{"compound": "InGaZnO4 quenched into the amorphous state at 270 K ps⁻¹", "system": "In atom (bonded to 5 O; to 4 O without the defect; 2.50 Å from the defect) at an O vacancy holding two H (charge +2; as one H on metal and a hydroxyl; the missing O was bonded to 2 In and 2 Ga; nearest metals Ga at 1.8 Å, In at 2.0 Å, Ga at 2.4 Å, In at 2.6 Å and In at 3.7 Å)", "method": "r2SCAN meta-GGA", "remark": "such values missed their lab check, which had only other elements; a learned potential made the glass", "QCC C_Q for In-115 [MHz]": -292, "asymmetry parameter η of the electric field gradient tensor": 0.48}
{"compound": "one H2 molecule on free-standing graphene with a 21.8° tilt boundary of pentagons and heptagons", "method": "transition-state theory on rev-vdW-DF2 on r²SCAN+rVV10 geometries", "remark": "not checked against measurements; rough, by a factor of ten or more; no tunnelling", "log10 of the permeation rate per pore in s⁻¹ from the gas at 1 bar and 25 °C": -123.2, "log10 of the permeation rate per pore in s⁻¹ from the gas at 1 bar and 400 °C": -51.2}
{"compound": "anatase-phase TiO2 with 1 Ti replaced by La and 1 O replaced by Cl in a cell of 8 formula units", "system": "minimum-energy configuration among those tried, stress σ = 0, SG Cm, ideal anatase axes a ≤ b", "method": "DFT-LDA", "remark": "the same calculation in r2SCAN+rVV10 missed its lab check; the anatase cell is partly reconstructed; its symmetry isn't settled", "soft-mode wavenumber along a [1/cm]": 15, "frequency of the soft mode polarized along b [1/cm]": 243, "polar soft-mode frequency ω_SM along c [1/cm]": 396, "soft-mode dielectric strength normalised to the sum over all polar phonons (E ∥ a)": 0.16, "ratio of the soft-mode dielectric strength to the ionic permittivity along b": 0.14, "c-axis soft-mode contribution normalized to the c-axis ionic dielectric constant": 0.15}
{"compound": "hcp Ru(0001) / 4 atomic planes of hcp Ti(0001) / fcc Rh(111) junction", "system": "layers given from bottom to top, coincidence supercell of 16:13:16 surface cells, strain ≤ 1.2%, close-packed directions rotated by 14° then 14° from one crystal to the next", "method": "LAK + Landauer transport", "remark": "the same calculation in r2SCAN missed its lab check on sharp joins of pure metals; an idealized interface", "area-normalized resistance [fΩ m²]": 2.35, "mean electron reflectance for upward incidence from the lower Ru [%]": 79.5, "mean reflection coefficient for electrons arriving from the top Rh layer [%]": 84.3, "Landauer conductance divided by cross-sectional area [×10¹⁵ S/m²]": 0.3486}
{"compound": "the gas-phase dissociative ionization e⁻ + MoMeCl2 → MoMeCl⁺ + Cl + 2 e⁻", "method": "ωB97M-V//ωB97X-D3(BJ)", "remark": "not checked against measurements", "thermochemical threshold E_th(0 K) [eV]": 12.05}
{"compound": "a free-standing (011) film of 8 cation layers cut from monoclinic (P21/c) HfO2", "system": "with 3 HF taken up on each face per 37 Å² cell", "method": "r²SCAN+rVV10", "remark": "not checked against measurements", "avg. cation Bader charge, cation layer no. 1 from surface, avg. of both faces [e]": 2.71, "avg. cation Bader charge, cation layer no. 2 from surface, avg. of both faces [e]": 2.66, "avg. cation Bader charge, cation layer no. 3 from surface, avg. of both faces [e]": 2.65, "avg. cation Bader charge, cation layer no. 4 from surface, avg. of both faces [e]": 2.65}
{"compound": "bare Cu(111)", "system": "reaction Hf(NMe2)4 → Hf(NMe2)3* + NMe2* (Hf(NMe2)4 = tetrakis(dimethylamido)hafnium) at a full inhibitor layer of 1,3-dimethylimidazol-2-ylidene (bound by IMe → C5H7N2* + ½ H2; 3.4 per nm²), 1.48 nm² cell, gas at 10 Pa", "method": "transition-state theory on optB88-vdW//r²SCAN+rVV10", "remark": "not checked against measurements; from a constrained structure, not a true saddle; the inhibitors move aside, over an unknown barrier; with estimated vibrations", "log10 of the first-order rate constant for reaction of the adsorbed species, in s⁻¹, at 250 °C": -27.3}
{"compound": "ordered Ge0.25Si0.75", "space_group": "P-4m2, No. 115", "system": "Sc substitutional on Ge (Sc_Ge), ordered alloy", "method": "DD-RSH-CAM", "d_NN(Sc–Si) at q = +1 [Å]": 2.54, "magnitude of the Sc displacement from its lattice site for defect charge +1 [Å]": 1.66, "d_NN(Sc–Si) at q = 0 [Å]": 2.60, "magnitude of the Sc displacement from its lattice site for defect charge 0 [Å]": 0.35, "d_NN(Sc–Si) at q = -1 [Å]": 2.58, "magnitude of the Sc displacement from its lattice site for defect charge -1 [Å]": 0.08}
{"compound": "ZrBi", "space_group": "Cmcm", "system": "r2SCAN structure, axes a < b < c", "method": "HSE06 hybrid DFT", "areal ballistic conductance for transport normal to the (111) plane [×10¹⁵ S/m²]": 0.239}
{"compound": "gaseous RhOI", "system": "name: iodooxorhodium", "method": "B2GP-PLYP-D3(BJ)//ωB97X-D3(BJ)", "remark": "not checked against measurements; spin-contaminated; probably a little low, as the bonds to iodine come out too short", "VEA [eV]": 2.25}
{"compound": "bare CoSi2(111), ending in a Si-Co-Si trilayer", "system": "surface Si atom (bonded to 3 Co and Si, and to S of the adsorbate; 0.1 Å above the adsorbate-free surface's top heavy atom; one of 2 alike) beside reacted COS (split into CO (on Co) and S (on Co and Si)), coverage 0.91 per nm²", "method": "r²SCAN on r²SCAN+rVV10 geometries", "remark": "other products may be lower", "ground-state Bader charge of Si [e]": 0.75, "final-state Bader charge of Si, including the core-hole charge [e]": -0.09, "range (max − min) of Si 2p3/2 shifts over like atoms in the initial-state approximation [eV]": 0.24}
{"compound": "Rh(EtCp) adsorbed on Rh(111) precovered with 4.0 N per nm²", "system": "1.01 nm² surface supercell", "method": "rev-vdW-DF2", "shortest bond from adsorbate Rh to surface Rh [Å]": 2.67, "d_max(C-C) within the adsorbate [Å]": 1.53, "maximum Rh–C bond distance in the adsorbate [Å]": 2.21}